{"formula": "Sc7BCl12(11-20) surface", "sg": "R3", "case": "outermost layer Cl, subsurface Cl and Cl and, on the other side, outermost layer Cl, subsurface Cl, Cl and Sc", "xc": "r2SCAN", "mean surface energy [J/m²]": 0.20, "mean tensile surface stress averaged over directions [N/m]": 0.0}